| compound | symmetry | method | result |
|---|---|---|---|
| Th₄Ge₃N₂ | C2/m, No. 12 | DFT (r2SCAN) | intensity reflection coefficient at 450 nm 44 %; intensity reflection coefficient at 550 nm 40 %; intensity reflection coefficient at 633 nm 43 %; intensity reflection coefficient at 650 nm 44 % |
| Mg3IrBi | Pmma | DFT (r2SCAN) | Ir-5d N(E_F) per eV per Ir atom 0.33; Bi-6s N(E_F) per eV per Bi atom 0.035; Bi-6p N(E_F) per eV per Bi atom 0.44 |
| ZrRu₄Zn₂Ge | P4/mmm, No. 123 | DFT (r2SCAN) | EFG V_zz (Zr) 0.55 ×10²¹ V/m²; electric field gradient asymmetry η at the zirconium nucleus 0.00; magnitude of the Zr quadrupole coupling constant 2.34 MHz; highest NQR transition frequency for Zr 0.702 MHz; EFG V_zz (Ru) -1.83 ×10²¹ V/m²; electric field gradient asymmetry η at the ruthenium nucleus 0.28 |
| Ni2Rh4GaAl | P4/mmm | DFT (r2SCAN) | site-resolved magnetic moment (Rh) 0.55 μB; site-resolved magnetic moment (Al) -0.03 μB |